Computed values

DFT-r2SCAN predicts that K4RuO5 in C2, No. 5 has an electron effective mass along b of 5.3 m_e.
DFT-r2SCAN predicts that SnVS2 in R-3m, No. 166 has a magnetic moment of 0.00 μ_B/atom.
r²SCAN shifted to the HSE06 gap predicts that Zn3Ga2Cr12Se24 in I-4m2 has a calculated absorption onset energy minus bandgap of 0.64 eV, a direct absorption onset at α = 10 μm⁻¹ of 2.01 eV, an absorption coefficient at 589 nm from direct transitions of 13 per μm and a maximum theoretical PV efficiency for a 0.5-micrometer-thick absorber (direct absorption only) of 16.8 %.
DFT-r2SCAN predicts that CaPtZn3 in Cmcm has a real part of the dielectric constant at a wavelength of 633 nm of -19 and an imaginary part of the dielectric function at 633 nm of 16.
DFT-r2SCAN predicts that Na2CrNpO6 in P21/c has a DOS at the Fermi level (SOC included) of 0.03 per eV per atom.
DFT-r2SCAN predicts that YHfCu in I4/mmm, No. 139 has an electron occupation of the 4d subshell per yttrium atom of 2.1, a barycentre of the filled part of the Y 4d band referenced to the Fermi energy of -1.46 eV, an electron occupation of the 5d subshell per hafnium atom of 3.2, a barycentre of the filled part of the Hf 5d band referenced to the Fermi energy of -1.70 eV, an electron occupation of the 3d subshell per copper atom of 9.6 and a barycentre of the filled part of the Cu 3d band referenced to the Fermi energy of -3.53 eV.
r²SCAN+U predicts that Sr2Co3O8 in P-1, No. 2 has an effective electron mass at 23° to the [10−1] direction of 17 m_e and an electron effective mass m* along a direction tilted 23° from the reciprocal axis a* of 35 m_e.
DFT-r2SCAN predicts that BaZn3 in P63/mmc, No. 194 has a Ba 5d partial density of states at the Fermi level per eV per Ba atom of 0.88 and a Zn 3d partial density of states at the Fermi level per eV per Zn atom of 0.005.
DFT-r2SCAN gives PbSn(PO4)2 in P21/c a single-crystal elastic constant C11 of 112 GPa, a single-crystal elastic constant C12 of 29.5 GPa, a single-crystal elastic constant C13 of 39.5 GPa, a single-crystal elastic constant C22 of 84.7 GPa, a single-crystal elastic constant C23 of 61.5 GPa and a single-crystal elastic constant C33 of 142 GPa.
r²SCAN+U gives Na3NiGa2O6 in C2/m a CBM effective mass of 9.00 m_e.
DFT-r2SCAN gives Ca2LaS3 in Immm, No. 71 a G of 42.8 GPa, a Young's modulus of 106 GPa, a lateral contraction ratio ν of 0.24, a mass density of 3.65 g/cm3, a bulk modulus of elasticity of 68.2 GPa and an elastic anisotropy (universal index) of 0.74.
DFT-r2SCAN predicts that HfZrSb in P4/nmm has a mean Hf Bader volume of 18.1 Å³, a mean Zr Bader volume of 17.9 Å³ and a mean Sb Bader volume of 30.9 Å³.
DFT-r2SCAN predicts that ScFePt2 in P4/mmm, No. 123 has a g(EF) of 0.34 per eV per atom.
DFT-r2SCAN gives NpMoO4(OH)2 in P-1, No. 2 a shortest O–H bond length of 0.98 Å, a shortest Mo–O bond length of 1.86 Å and a shortest Np–O bond length of 2.16 Å.
r²SCAN+U+rVV10 predicts that (NH4)2Fe(C2O4)Cl3·2H2O in P21/m, No. 11 has an electron occupation of the 2p subshell per carbon atom of 1.9, an occupied C 2p band center relative to the valence band maximum of -6.29 eV, an electron occupation of the 2p subshell per oxygen atom of 4.8, an occupied O 2p band center relative to the valence band maximum of -3.48 eV, an electron occupation of the 3p subshell per chlorine atom of 5.6 and an occupied Cl 3p band center relative to the valence band maximum of -1.18 eV.
DFT-r2SCAN gives Y8AgIn3 in P63mc an atomic volume of 28.3 Å³ per atom.